Simulation summary

Ti3C2As (space group P63/mmc) by PBEsol → magnetic moment 0.0 μ_B/atom